Simulation summary

## 4H-SiC, ruthenium-for-silicon substitution, 4H host, 1 × 10^20 cm^-3 spin-1/2 defects of charge +1 on hexagonal silicon sites, scattering by free electrons and holes omitted
HSE06 (partly with r²SCAN force constants) + T-matrix and Boltzmann transport results
remark: the same calculation in r2SCAN missed its lab check on dopants that give free carriers; the defect's scattering is probably a little low; leaves out scattering by the defect's spin or reorientation; rough, as its electronic state depends on the k-points; the force constants are rough
300 K lattice thermal conductivity k_⊥c: 182 W/(m·K)
lattice thermal conductivity along the c axis at room temperature: 159 W/(m·K)

## beta-Ga₂O₃, carbon at an interstitial site, charge state +4, free-carrier scattering neglected, defect concentration 1 × 10²⁰ cm⁻³, directionally averaged
r²SCAN + T-matrix and Boltzmann transport results
remark: this method missed its lab check on dopants that give free carriers; the defect's scattering is probably a little low
lattice thermal conductivity κ_L at room temperature for a boundary mean free path of 20 nm: 4.20 W/(m·K)
lattice thermal conductivity κ_L at room temperature for a boundary mean free path of 100 nm: 5.75 W/(m·K)
lattice thermal conductivity κ_L at room temperature for a boundary mean free path of 1000 nm: 7.62 W/(m·K)

## AlSb (F-43m), Si on Al's site, charge -1, Si relaxed off the site, like an interstitial beside a vacancy, no free-carrier scattering, 1e20 defects/cm³
r²SCAN + T-matrix and Boltzmann transport results
remark: this method missed its lab check on dopants that give free carriers; the defect's scattering is probably a little low
LTC at room temperature with the defect modelled solely by changes in interatomic force constants: 15.0 W/(m·K)

## wurtzite AlN, nickel-for-aluminum substitution, defect conc. 1E20/cm3, q = -1, 2 unpaired e⁻, directional avg., excl. free-carrier scattering
r²SCAN + T-matrix and Boltzmann transport results
remark: this method missed its lab check on dopants that give free carriers; leaves out scattering by the defect's spin or reorientation
lattice thermal conductivity κ_L at room temperature in the mass-only approximation for defect scattering: 220 W/(m·K)

## beta-Si₃N₄, potassium-for-silicon substitution, q = -3, K relaxed off-site to a vacancy–interstitial-like geometry, no electron–phonon scattering, defect density 1e20 cm⁻³, isotropic average
PBEsol (partly with r²SCAN force constants) + T-matrix and Boltzmann transport results
remark: the same calculation in r2SCAN missed its lab check on dopants that give free carriers; the defect's scattering is probably a little low; this method makes the pure crystal's conductivity far too high; rough, as a distortion around the defect is nearly unstable
LTC at room temperature with the defect modelled solely by changes in interatomic force constants: 65.2 W/(m·K)

## zinc-blende GaAs (F4̄3m, No. 216), platinum-for-gallium substitution, q = +1, defect density 1×10²⁰ cm⁻³, without phonon-carrier scattering
PBEsol (partly with r²SCAN force constants) + T-matrix and Boltzmann transport results
remark: the same calculation in r2SCAN missed its lab check on dopants that give free carriers; rough, as its electronic state depends on the k-points; the force constants are rough; sensitive to a small gap between the defect's levels
lattice thermal conductivity κ_L at room temperature in the mass-only approximation for defect scattering: 22.2 W/(m·K)

## wurtzite ZnO, vanadium-for-zinc substitution, q = +1, S = 2/2, without phonon–carrier scattering, n_def = 1×10²⁰ cm⁻³
HSE06 (partly with r²SCAN force constants) + T-matrix and Boltzmann transport results
remark: the same calculation in r2SCAN missed its lab check on dopants that give free carriers; the defect's scattering is probably a little low; leaves out scattering by the defect's spin or reorientation
300 K lattice thermal conductivity k_⊥c: 49.5 W/(m·K)
lattice thermal conductivity along the c axis at room temperature: 49.8 W/(m·K)

## wurtzite BeO (P63mc), interstitial As, charge +3, no free-carrier scattering, averaged over directions
r²SCAN + T-matrix and Boltzmann transport results
remark: this method missed its lab check on dopants that give free carriers; the defect's scattering is probably a little low
phonon thermal conductivity at room temperature and a defect density of 1 × 10¹⁷ cm⁻³: 352 W/(m·K)
k_L (300 K, defect conc. 1e18 cm⁻³): 339 W/(m·K)
phononic thermal conductivity at room temperature with 1 × 10¹⁹ defects per cubic centimetre: 253 W/(m·K)
lattice thermal conductivity κ_L (300 K, 1e20 defects/cm³): 90.8 W/(m·K)
lattice thermal conductivity at room temperature for a defect concentration of 1 × 10²¹ cm⁻³: 23.2 W/(m·K)

## monoclinic ZrO2 (P21/c), C on O's site, threefold O site, charge -2, no free-carrier scattering, 1e20 defects/cm³, averaged over directions
HSE06 (partly with r²SCAN force constants) + T-matrix and Boltzmann transport results
remark: the same calculation in r2SCAN missed its lab check on dopants that give free carriers; the defect's scattering is probably a little low; the host's anharmonic force constants fit less well than usual
lattice thermal conductivity κ_L at room temperature for a boundary mean free path of 20 nm: 4.66 W/(m·K)
lattice thermal conductivity κ_L at room temperature for a boundary mean free path of 100 nm: 6.56 W/(m·K)
lattice thermal conductivity κ_L at room temperature for a boundary mean free path of 1000 nm: 8.45 W/(m·K)

## ZnInGaO₄ (zinc indium gallium oxide) (R3m, No. 160), arsenic at an interstitial site, ordered host, defect charge +3, carrier scattering of phonons omitted, direction-averaged
PBEsol (partly with r²SCAN force constants) + T-matrix and Boltzmann transport results
remark: the same calculation in r2SCAN missed its lab check on dopants that give free carriers; the defect's scattering is probably a little low; rough, as it's largely extrapolated to long waves; the real, disordered material conducts heat much less well; rough, as an atom is too loosely held to be harmonic
lattice thermal conductivity at room temperature for a defect concentration of 1 × 10²¹ cm⁻³: 4.52 W/(m·K)

## diamond (C), copper at an interstitial site, net charge: -2, unpaired electrons: 1, free-carrier scattering omitted
PBEsol (partly with r²SCAN force constants) + T-matrix and Boltzmann transport results
remark: the same calculation in r2SCAN missed its lab check on dopants that give free carriers; leaves out scattering by the defect's spin or reorientation; from a small supercell, whose images affect the defect strongly
phonon thermal conductivity at room temperature and a defect density of 1 × 10¹⁷ cm⁻³: 2250 W/(m·K)
k_L (300 K, defect conc. 1e18 cm⁻³): 1990 W/(m·K)
phononic thermal conductivity at room temperature with 1 × 10¹⁹ defects per cubic centimetre: 1150 W/(m·K)
lattice thermal conductivity κ_L (300 K, 1e20 defects/cm³): 316 W/(m·K)

## MgO (Fm-3m), interstitial As, charge -1, no free-carrier scattering
HSE06 (partly with r²SCAN force constants) + T-matrix and Boltzmann transport results
remark: the same calculation in r2SCAN missed its lab check on dopants that give free carriers; the defect's scattering is probably a little low
phonon thermal conductivity at room temperature and a defect density of 1 × 10¹⁷ cm⁻³: 54.8 W/(m·K)
k_L (300 K, defect conc. 1e18 cm⁻³): 54.1 W/(m·K)
phononic thermal conductivity at room temperature with 1 × 10¹⁹ defects per cubic centimetre: 48.7 W/(m·K)
lattice thermal conductivity κ_L (300 K, 1e20 defects/cm³): 28.8 W/(m·K)
lattice thermal conductivity at room temperature for a defect concentration of 1 × 10²¹ cm⁻³: 9.56 W/(m·K)